Calculated properties

GaAs [F-43m], As on Ga's site at the Ga core of the Lomer edge dislocation, Burgers vector 1/2⟨110⟩, line along ⟨110⟩, glide plane (001), core structure: 5/7 ring, one defect per 16.0 Å of line / r2SCAN meta-GGA (remark: this method missed its lab check in Si; includes the potential of a charged line, which depends on the cell; the crystal between the cell's cores is strongly sheared) / defect–dislocation binding energy for q = +2, positive for attraction 2.10 eV
indium(III) phosphide [F-43m, cubic], Si on In's site at the In core of the Lomer edge dislocation, Burgers vector 1/2⟨110⟩, line along ⟨110⟩, glide plane (001), core structure: 5/7 ring, one defect per 16.7 Å of line / HSE06 on r2SCAN geometries (remark: the same calculation in r2SCAN missed its lab check in Si; includes the potential of a charged line, which depends on the cell; the crystal between the cell's cores is strongly sheared) / defect–dislocation binding energy for q = +1, positive for attraction 1.50 eV
SiC [F-43m], B on C's site at the C core of the 90° Shockley partial, Burgers vector 1/6⟨112⟩, line along ⟨110⟩, glide plane (111), core structure: glide set, with the double-period reconstruction, one defect per 12.3 Å of line / HSE06 on r2SCAN geometries (remark: the same calculation in r2SCAN missed its lab check in Si) / defect–dislocation interaction energy, attraction counted as positive, Fermi energy 0.55 eV above the valence band edge 2.59 eV / defect–dislocation interaction energy, attraction counted as positive, Fermi energy 2.23 eV above the valence band edge 1.41 eV
GaN [P63mc], Be on Ga's site at the threading mixed (a+c) dislocation, Burgers vector 1/3⟨11-23⟩, line along [0001], glide plane (1-100), lowest core structure found, one defect per 10.4 Å of line / r2SCAN meta-GGA (remark: this method missed its lab check in Si; may not be converged with the cell's size; the clean core glided as it trapped holes) / defect–dislocation interaction energy, attraction counted as positive, Fermi energy 0.5 eV above the valence band edge 1.87 eV / defect–dislocation interaction energy, attraction counted as positive, Fermi energy 1.99 eV above the valence band edge 1.58 eV
Si [Fd-3m], Cd on Si's site at the Lomer edge dislocation, Burgers vector 1/2⟨110⟩, line along ⟨110⟩, glide plane (001), core structure: 5/7 ring, one defect per 15.4 Å of line / r2SCAN meta-GGA (remark: this method missed its lab check; the crystal between the cell's cores is strongly sheared) / defect–dislocation binding energy for q = -1, positive for attraction 1.77 eV / defect–dislocation binding energy for q = -2, positive for attraction 1.91 eV
germanium [Fd-3m, cubic], Cu on Ge's site at the 90° Shockley partial, Burgers vector 1/6⟨112⟩, line along ⟨110⟩, glide plane (111), core structure: glide set, with the single-period reconstruction, one defect per 16.1 Å of line / HSE06 on r2SCAN geometries (remark: the same calculation in r2SCAN missed its lab check in Si; the clean core has a lower form, which was corrected for; an electronic state is unsure) / defect–dislocation interaction energy at EF = Eg/2 above the VBM, attraction counted as positive, charge -1 at the core and -2 in bulk 1.33 eV / defect–dislocation binding energy for q = -1, positive for attraction 1.36 eV
AlAs [F-43m], As on Al's site at the Al core of the perfect 60° dislocation, Burgers vector 1/2⟨110⟩, line along ⟨110⟩, glide plane (111), core structure: glide set, with a 5/7 ring and a single period, one defect per 16.1 Å of line / HSE06 on r2SCAN geometries (remark: the same calculation in r2SCAN missed its lab check in Si) / defect–dislocation interaction energy, attraction counted as positive, Fermi energy 0.43 eV above the valence band edge 2.09 eV / defect–dislocation interaction energy, attraction counted as positive, Fermi energy 1.48 eV above the valence band edge 3.32 eV